Calculated properties

LaRhSi<sub>2</sub> (lanthanum rhodium silicide) (Cmcm, #63), (111) surface; r²SCAN+rVV10; surface energy per unit area 1.53 J m-2
B2 IrAl(211) surface; r2SCAN; surface energy per unit area 2.38 J m-2
BaNiP (barium nickel phosphide) (P6<sub>3</sub>/mmc, #194), (0001) surface, spin-restricted; PBE; surface energy per unit area 0.86 J m-2
Y<sub>2</sub>Os intermetallic (I4/mcm, #140), (211) surface; PBE; surface energy per unit area 1.10 J m-2
Al1 O4 Sb1(100) surface (I4<sub>1</sub>md, #109); r2SCAN; surface energy per unit area 1.39 J m-2
Dy<sub>3</sub>Ag<sub>4</sub>Ge<sub>4</sub> (dysprosium silver germanide) (Immm, #71), (110) surface; r2SCAN; surface energy per unit area 1.28 J m-2
Sc3Zr (I4/mmm), (001) surface; PBE; surface energy per unit area 1.22 J m-2
CsPd<sub>2</sub>Sb<sub>2</sub> (cesium palladium antimonide) (I4/mmm, #139), (105) surface; r²SCAN+rVV10 (remark: perhaps lowered by a distortion); surface energy per unit area 0.51 J m-2
Cs2Pd6Tl3Pb7 (Pm), (001) surface; r²SCAN+rVV10; surface energy per unit area 0.33 J m-2
Ho<sub>2</sub>RhSi<sub>3</sub> (holmium rhodium silicide) (P6<sub>3</sub>/mmc, #194), (0001) surface; r2SCAN; surface energy per unit area 1.86 J m-2
TiS (titanium sulfide) (P-6m2, #187), (10-10) surface; r2SCAN; surface energy per unit area 1.78 J m-2
Cs2NaBiCl6 (Fm-3m), (311) surface; vdW-DF3-opt2; surface energy per unit area 0.38 J m-2